{"compound": "YTaGe", "space_group": "P4/nmm, tetragonal", "system": "(1 0 0) face, 4.0 Å thick", "method": "r2SCAN+SOC", "DOS within ~0.2 eV of EF [states/eV per atom]": 1.114}
{"compound": "Mo2V2S7Te", "space_group": "P3m1", "system": "neutral S vacancy (site 6 of 7), 36-atom cell", "method": "r2SCAN+D3(BJ)", "DOS within ~0.4 eV of EF [states/eV per atom]": 0.274, "spin polarization ratio near the Fermi energy [%]": -11.30, "total magnetic moment per cell [μB]": 4.362, "maximum local spin moment [μB]": 0.902}